DFT results

F₆GeHg₂ (space group P1̄, triclinic) was studied in r2SCAN+rVV10, where its bulk elastic modulus equals 32 GPa.